Computed values

Calculations on rhombohedral ordered Hg$_{0.5}$Zn$_{0.5}$Se (space group R3m) with LDA yield a mass per unit volume of 7.093 g/cc, an average nearest-neighbor distance ⟨d$_{NN}$⟩ of 2.473 Å, an a of 4.111 Å, a lattice parameter c of 20.35 Å and a ⟨d⟩ from the Se site to its 4 NNs of 2.531 Å.

With GGA-PBE, we obtain for orthorhombic SrPbTi$_2$O$_6$ (space group Pmm2) a formation enthalpy of -2.71 eV atom⁻¹.

With MACE-MPA-0 (machine-learned potential), we obtain for cubic Rb$_2$KAlF$_6$ (space group Fm$\bar{3}$m) a volume per atom of 17.2 A^3/atom.

Calculations on rhombohedral RuIrSi$_4$ (space group R$\bar{3}$m) with PW91 yield an electronic density of states near the Fermi level (within about 0.2 eV) of 0.542 states/eV per atom.

With GGA-PBEsol, we obtain for MnTa (space group Pmmn) (remark: not the ground state) a volume per atom of 14.9 A^3/atom.

Calculations on PtPdCo2 (space group C2/m) with GGA-PBE yield a net magnetization of 1.06 μB per atom.

With r2SCAN+rVV10, we obtain for Zr$_3$AlC$_2$ MAX phase (remark: doubtful: it includes the strain energy of another functional's geometry) a formation enthalpy of -0.90 eV atom⁻¹.

With vdW-DF-C09, we obtain for tetragonal Al$_2$Ir (space group P4/mmm) a volume per atom of 17.2 A^3/atom.